At the optB88-vdW//rev-vdW-DF2 level, SiH2I2* → SiH2I* + I* on Cl-precovered, Si-terminated TaSi2(10-12) (9.2 Cl/nm²) (A = 1.53 nm²) (remark: the same calculation in rev-vdW-DF2 missed its lab check on clean surfaces' barriers; the surface itself rearranges; the layer rearranges into a lower form than its reference; it may split as it lands; the layer has a lower arrangement that the search missed; the barrier may be too high, as the path starts above the reactants' lowest state; counts from the reactant's rearranged layer; the top may be too high, as its layer is in a higher form than the reactant's; may include a further rebuilding of the surface; the layer is metastable; DFT didn't follow the whole path) shows an activation barrier from the adsorbed reactant of 2.55 eV.

At the r²SCAN level, interstitial H near the HfO2/Ge(001) interface (1.2 Å into the Ge from interface 2, the lower (001) face of Ge against HfO2, bonded to 1 O at charge +1, bonded to 1 O at charge -1) (remark: one site in one model; one charge is only metastable; includes a wider rearrangement of the stack; its depth differs with its charge; the same calculation in HSE06 missed its lab check) shows a transition level above valence band of Ge (+1/0) of 0.61 eV.

At the HSE06 on r2SCAN+rVV10 geometries level, ZrO2:S in the polar Pca21 orthorhombic phase, 6.25% anion-site substitution (zero stress, Zr32O60S4 supercell, homogeneous polarization switching via the tetragonal phase) (remark: the tetragonal structure is distorted) shows a calculated band gap (at the transition state) of 3.18 eV.

At the rev-vdW-DF2 level, the reaction 2 Ni(CH2CHCH2)Cp(g) + 6 Al(CH3)2Cl(g) → Ni2Al3(s) + 3 Al(CH3)Cl2(g) + 7 C2H2(g) + 11 CH3(g) (remark: this method missed its lab check, putting depositions too far uphill) shows an electronic reaction energy of 30.37 eV, a reaction free energy with each gas at 1 bar (200 °C) of 19.74 eV, a reaction free energy with each gas at 1 bar (300 °C) of 17.85 eV and a reaction free energy with each gas at 1 bar (400 °C) of 15.96 eV.

According to harmonic transition-state theory on optB88-vdW//rev-vdW-DF2, the reaction CH3OH* → CH3O* + H* on Ru(10-15) precovered with 5.9 C2H5 per nm² (1.35 nm² cell) (remark: the same calculation in rev-vdW-DF2 missed its lab check on clean surfaces' barriers; the layer has a lower arrangement that the search missed; the search may have missed a lower arrangement of the layer) has a log10 of the forward rate constant in s⁻¹ (200 °C) of 8.5, a log10 of the forward rate constant in s⁻¹ (300 °C) of 9.2 and a log10 of the forward rate constant in s⁻¹ (400 °C) of 9.8.

According to optB86b-vdW, a ZrSSe (S-Zr-Se from the bottom) on GaSe bilayer in AbbA CaB stacking (site order bottom to top, uppercase = anion, coherently strained layers) (remark: not checked against measurements) has a valence band maximum relative to the vacuum above of -5.951 eV and a conduction band minimum relative to the vacuum above of -5.330 eV.

At the HSE06 on r2SCAN geometries level, a Ga atom (bonded to 4 O; 3.74 Å from the defect) at interstitial H (charge +1; as a hydroxyl; nearest metals Ga at 2.5 Å, Ga at 2.5 Å, Ga at 2.8 Å, Ga at 2.9 Å and Ga at 3.2 Å) in amorphous Ga2O3 (remark: such values missed their lab check; a learned potential made the glass; includes a lasting rearrangement of the glass; the sign means little, as η is near 1) shows a quadrupole coupling C_Q of ⁷¹Ga of -22.3 MHz.

At the GGA-PBEsol level, the band of the Si-H stretch of SiH bonded to three Si (the lower in wavenumber of 2 such; one mode per cell) at the reacting site after the step Si-H* + Mo(NtBu)2(NMe2)2 → Si-Mo(NtBu)2(NMe2)* + HNMe2 on Si(100)-(2×1), with one H on each dimer atom (1.2 nm² cell) (remark: the product may have lower forms) shows a mean length of the stretching bonds of 1.511 Å.

At the rev-vdW-DF2 level, the elementary step Mo((CH3)3CN)2(N(CH3)2)2(ads) → Mo((CH3)3CN)2(CH3NCH2)(N(CH3)2)(ads) + H(ads) on CH3-precovered Mo(321) (5.4 CH3 nm⁻²) (A = 1.67 nm²) (remark: the barrier may be far too high, as the path may not begin at the reactant's lowest pose; the layer rearranges into a higher form than its reference, and a lower one may exist; the search may have missed a lower arrangement of the layer) shows a C-H distance in the transition state (breaking bond) of 1.42 Å, a magnitude of the transition state's imaginary frequency (rigid slab) of 977 cm-1, a net Bader charge on the adsorbate in the transition state of -2.19 e and a zero-point correction to the forward barrier of -0.15 eV.

According to r²SCAN, an O atom (neighbours Ga at 1.87 Å (which has 4 O), In at 2.14 Å (6 O), In at 2.24 Å (5 O), In at 2.32 Å (4 O); 2.65 Å from the defect) at an O vacancy with one H 2.9 Å away (charge -1; as H on metal; the missing O was bonded to 2 In, 1 Ga and 1 Zn; the metals nearest to the vacant site are Ga at 1.6 Å, In at 1.9 Å, Zn at 2.3 Å, In at 2.3 Å and Zn at 3.0 Å) in amorphous In-Ga-Zn-O (In:Ga:Zn = 2:1:1) (remark: such values missed their lab check; a learned potential made the glass; it may ionize in a larger cell; metals trap two of the electrons, and in HSE06 such forms are almost never as stable as charge +1) has a quadrupole coupling C_Q of ¹⁷O of -2.33 MHz and a field-gradient asymmetry η of 0.86.

According to r²SCAN, the silicon–tantalum complex (Si_Zr–Ta_Zr) in m-ZrO2 (q = -1) (remark: such values missed their lab check) has an initial-state O 1s binding-energy shift from the perfect crystal (one atom 1.5 Å from the defect's centre, the lower in value of 2 sorts there) of -0.42 eV, an initial-state O 1s binding-energy shift from the perfect crystal (one atom 1.5 Å from the defect's centre, the higher in value of 2 sorts there) of -0.16 eV, an initial-state O 1s binding-energy shift from the perfect crystal (one atom 2.2 Å from the defect's centre) of 0.15 eV, an initial-state O 1s binding-energy shift from the perfect crystal (one atom 2.7 Å from the defect's centre) of -0.02 eV, an initial-state O 1s binding-energy shift from the perfect crystal (one atom 2.9 Å from the defect's centre) of 0.03 eV and an initial-state O 1s binding-energy shift from the perfect crystal (one atom 3.0 Å from the defect's centre) of -0.01 eV.

According to ωB97M-V//r2SCAN+rVV10, the etch reaction ZnF2(s) + Hacnac(g) → ZnF(acnac)(g) + HF(g) (acnac = 4-iminopent-2-en-2-olate) of solid ZnF2 (space group P42/mnm) (remark: only r2SCAN+rVV10 has a lab check's verdict) has an overall reaction energy per atom removed of 2.12 eV.

According to ωB97M-V//r2SCAN+rVV10, the reaction Sr* + F* + Ga(NMe2)3(g) → Sr(NMe2)* + GaF(NMe2)2(g) at a top Sr atom (originally bonded to 7 F) on SrF2(111) (1.29 nm² cell) (remark: not checked against measurements) has a reaction energy of the ligand's uptake of 1.52 eV.

According to r2SCAN on HSE06 geometries, the aluminum–boron complex (Al_Si–B_Si) in sinoite (Si2N2O) (defect charge -1, electron spin 1/2, point symmetry ~C1) has a net spin on all the Al atoms of 0.00 electrons, a net spin on all the B atoms of -0.01 electrons, a net spin on all the N atoms of 0.92 electrons, a net spin on all the O atoms of 0.09 electrons and a net spin on all the Si atoms of 0.01 electrons.

According to r2SCAN-D4//ωB97X-D3(BJ), the gas-phase dissociative electron attachment e⁻ + Cr(CO)5(NCMe) → Cr(CO)5⁻ + MeCN (NCMe: acetonitrile) (remark: not checked against measurements) has a thermochemical threshold energy at 0 K of -1.03 eV.

According to HSE06-D3//r2SCAN+rVV10, N adatom on clean amorphous HfO2 (surface concentration 0.84E14 cm-2) (remark: not checked against measurements; one small patch, and a learned potential made the glass; a bond of the surface opens) has an adsorption energy (negative if bound) of -2.04 eV and an adsorption energy (against half a free N2 molecule) of 2.86 eV.

At the HSE level, chromium in an interstitial position in ZrHfO4 (space group P-1, no. 2) (alloy with an ordered atomic arrangement) (remark: a lower state may be missing; this method missed its lab check) shows a highest stable charge of 4 e and a lowest stable charge of -1 e.

At the r2SCAN+rVV10 level, the reaction PCl2* → PCl* + Cl* (decomposition of an adsorbed fragment; the group's Cl moves to a surface Ge atom that is two bonds from its site, and its P atom bonds to a surface Ge atom that is bonded to its site) at neighbouring atoms of two dimers in one row (Ge-PCl2 and Ge-Cl) on Ge(001)-(2×1) with no spectator adsorbates around the reaction site (surface supercell of 2.56 nm²) shows a length of the new Cl-Ge bond in the product of 2.20 Å and a length of the new P-Ge bond in the product of 2.34 Å.

According to ωB97M-V/SMD//B3LYP-D4 with 12 explicit outer waters, the neutral complex [Sn(C2H3O2)2(H2O)2] in water (seesaw, singlet, ligand bound by 2 carboxyl O; ligand, in any protonation state: acetate) has a total intrinsic atomic orbital charge on the outer waters of -0.04 e.

At the r²SCAN level, Si-site P at the Si core of the 90° Lomer dislocation in SiC (space group F-43m, no. 216) (Burgers vector 1/2⟨110⟩, line along ⟨110⟩, glide plane (001), core structure: 5/7 ring, one defect per 12.3 Å of line) (remark: this method missed its lab check in Si; the crystal between the cell's cores is strongly sheared) shows a binding energy to the dislocation (positive if they attract, charge +1) of 0.84 eV.

According to GGA-PBEsol, Re_3/α-cristobalite SiO2(101) with 4.9 single Si–OH groups per nm² (lowest-lying isomer found, unreacted with the support) (remark: the same calculation in r2SCAN+rVV10 missed its lab check; may include a change of the surface itself; rests on an intact structure that is metastable against reacting with the surface; the flat form isn't level) has a binding energy per atom against isolated adatoms (positive if bound) of 3.31 eV, an energy to detach one atom as an isolated adatom of 4.54 eV, an energy per atom relative to the bulk metal of 5.12 eV and a binding energy per atom against free atoms (positive if bound) of 3.67 eV.

According to r2SCAN + Landauer transport, C at the Σ19 (331) symmetric tilt grain boundary about [1-10] in fcc Cu (interstitial impurity, 0.9 impurity atoms per nm²) (remark: this method missed its lab check on pure metals' clean boundaries; may not be converged) has a specific resistance added to the clean boundary's of 0.048 fΩ m², a specific resistance of 0.303 fΩ m², a mean electron reflection probability of 25.9 % and a Landauer conductance per area of 0.8563 ×10¹⁵ S/m².

At the transition-state theory on r2SCAN+rVV10 with PBEsol's prefactor level, a single Sn adatom on Zr(0001) (remark: this method missed its lab check on barriers; the slab's magnetism may be an artefact; only a scale, as the barrier is under 3 kT) shows a rate per path of hopping in the easiest direction (250 °C) of 9e+10 s⁻¹ and a rate per path of hopping in the easiest direction (400 °C) of 1.7e+11 s⁻¹.

At the TASK on r2SCAN geometries level, Zn2SnO4 (P4122), with 12.5% of Sn replaced by Ti (1.5 × 10^21 cm^-3) (neutral dopants arranged periodically, fixed undoped r2SCAN cell, without spin-orbit interaction) (remark: not checked against measurements) shows a mean energy of the second-lowest Ti d level in the conduction band (above the valence band edge) of 6.10 eV, a bottom of the second-lowest Ti d level in the conduction band (above the valence band edge) of 5.83 eV, a top of the second-lowest Ti d level in the conduction band (above the valence band edge) of 6.54 eV, a filling of the second-lowest Ti d level in the conduction band of 0.0 % and a share on Ti of the second-lowest Ti d level in the conduction band of 47 %.

At the transition-state theory on RPBE with PBEsol's prefactor level, Ru/Hf(0001) (single adatom, B step, triangular microfacet) (remark: the same calculation in r2SCAN+rVV10 missed its lab check on barriers; the adatom is metastable, as it's lower once it enters or rearranges the surface) shows a rate per path of hopping along the step's foot (25 °C) of 2.6e+10 s⁻¹ and a rate per path of hopping along the step's foot (100 °C) of 6.5e+10 s⁻¹.

At the r²SCAN level, a Zn atom (bonded to 4 O; 3.98 Å from the defect) at an O vacancy holding two H (charge 0; as two H on metals; the missing O was bonded to 1 In and 2 Ga; nearest metals Ga at 2.1 Å, In at 2.1 Å, Ga at 2.4 Å, Ga at 3.2 Å and In at 3.7 Å) in amorphous In-Ga-Zn-O (In:Ga:Zn = 3:2:1) (remark: not checked against measurements; a learned potential made the glass; with the core hole its sign may differ) shows an initial-state Zn 1s binding-energy shift (relative to its element's mean in the defect-free film) of 0.21 eV and an initial-state Zn 1s binding-energy shift (relative to the same atom without the defect) of -0.14 eV.

According to r2SCAN+rVV10, a slab model of the orthorhombic Pca21 ZrO2 (001) surface (free-standing, 6 cation layers) (polar c axis, 1×2 cell, 2 OH⁻ on the P+ face and 2 H⁺ on the P− face, 2 Ga_Zr + 1 V_O per 53 Å² cell, Ga in the outermost cation layer of the P+ face) (remark: not checked against measurements; includes a lasting rearrangement of the host) has a mean effective coordination number of Ga of 4.45, a mean bond length of Ga of 1.907 Å, a mean Bader charge of Ga of 1.92 e, a shortest distance from Ga to Ga of 3.48 Å, a shortest distance from Ga to O vacancy of 2.57 Å and a mean change in the bond vectors far from the dopants of 0.01 Å.

At the optB88-vdW//rev-vdW-DF2 level, the reaction Ir(acac)(CO)2* → Ir(acac)(CO)* + CO* on Ir(211) precovered with 1.6 acac per nm² (1.82 nm² cell, acac: acetylacetonate) (remark: the same calculation in rev-vdW-DF2 missed its lab check on clean surfaces' barriers; the layer rearranges into a higher form than its reference, and a lower one may exist; the layer has a lower arrangement that the search missed; the search may have missed a lower arrangement of the layer; the top lies below the separated reactants or products) shows an activation barrier from the adsorbed reactant of -0.01 eV.

According to r2SCAN+rVV10, a Ga DB (As_2O back-bonded) near Al2O3/In0.5Ga0.5As(001) with cation termination (0.5 Å into the In0.5Ga0.5As from interface 1, the upper cation-terminated (001) face of In0.5Ga0.5As against Al2O3, total charge 0, reaction: Ga• + HF → Ga-F + H) (remark: one path at one site in one model; the released atom ends up bonded, not free; an end point may not be fully relaxed; the path dips below its start; the reactants have a lower arrangement; not checked against measurements) has an energy of the initial state relative to the neutral dangling bond alone and HF in the gas of -0.59 eV.

According to r2SCAN+rVV10, an adatom of Pd on free-standing monolayer 1T-ZrSe2 has a most stable charge with Fermi level in mid gap of 0.00 e.

At the ωB97M-V/SMD//B3LYP-D4 with 12 explicit outer waters level, the aqueous equilibrium [Ag(SO4)(H2O)3]⁻ ⇌ [Ag(SO4)(OH)]²⁻ + 2 H2O + H⁺ (ligand, in any protonation state: sulfate) (remark: this method missed its lab check; the method's mean absolute error on like measurements is 1.6 log units) shows a pKa at 25 °C of 9.6 and a standard Gibbs energy of reaction at 25 °C of 54.9 kJ/mol.

According to r2SCAN+rVV10, the band of the bend of OH bonded to three Al (the higher in wavenumber of 2 such; one mode per cell) at the reacting site before the step O-H* + HfCl4 → O-HfCl3* + HCl on a-Al2O3 with 7.2 surface OH sites per nm² (simulation cell of 1.1 nm²) (remark: such values missed their lab check in r2SCAN+rVV10; one small patch, and a learned potential made the glass; other bonds also changed, which the equation doesn't show) has a harmonic wavenumber of 1414 cm-1 and a harmonic wavenumber with D in place of H of 1030 cm-1.